First-principles data

Compound  Symmetry  Functional  Calculated band gap Eg [eV]
Ag4Be8Si3O16  P-3m1  HSE06  3.1